O2 W1 in Pa-3, no. 205 by LDA → bulk modulus K 336 GPa
Al2 Ga1 Sb3 in P3m1, no. 156 by LDA → computed Eg 0.61 eV